Calculated properties

When orthorhombic Pt2PdSrO6 in Cmmm ((100)-plane biaxial strain: +3%) is calculated with DFT (r2SCAN), the theoretical band gap is 0.00 eV.